Task: estimate the MACE-MPA-0 (machine-learned potential) result for Ta2TiSi6 [C222].
Answer: K0 222 GPa